* Hg3S2Te [R3m]: Stillinger-Weber (force field) Hill-averaged shear modulus GH 17.57 GPa, isotropic Young's modulus in the Voigt–Reuss–Hill (VRH) scheme 47.70 GPa, c11 76.12 GPa, c12 44.33 GPa, c13 43.01 GPa, c33 90.27 GPa
* Ti₃IrAgIn₃ [P-6]: GGA-PBEsol Hill-averaged shear modulus GH 61.50 GPa, isotropic Young's modulus in the Voigt–Reuss–Hill (VRH) scheme 156.9 GPa, c11 189.3 GPa, c12 76.34 GPa, c13 82.03 GPa, c33 187.4 GPa
* Cd₆Be₂Se₅Te₃ [P3m1]: GGA-PBEsol Hill-averaged shear modulus GH 14.93 GPa, isotropic Young's modulus in the Voigt–Reuss–Hill (VRH) scheme 40.72 GPa, c11 64.33 GPa, c12 39.66 GPa, c13 36.47 GPa, c33 101.3 GPa
* CsMgCuSe₂ [Cmme]: GGA-PBEsol Hill-averaged shear modulus GH 11.33 GPa, isotropic Young's modulus in the Voigt–Reuss–Hill (VRH) scheme 29.07 GPa, Hill-averaged Poisson ratio 0.283, speed of sound (longitudinal, polycrystalline) 2.872 km/s, transverse sound velocity vt of the polycrystalline aggregate 1.580 km/s, Debye temperature from elastic constants 173.3 K